DFT results

Calculations on MgCp2 adsorbed on fluorinated bixbyite Y2O3(111), with 3.1 bridging F per nm² (coverage 0.52 per nm², intact) with r2SCAN+rVV10 (remark: partly dissociated, with a bond stretched by over 18%) yield a shortest C-Y bond length between adsorbate and surface of 2.75 Å, a shortest Mg-O bond length between adsorbate and surface of 2.05 Å, a largest change in magnesium-carbon bond length on adsorption of 1.555 Å and a largest-magnitude change in C-C bond length on adsorption (signed) of -0.016 Å.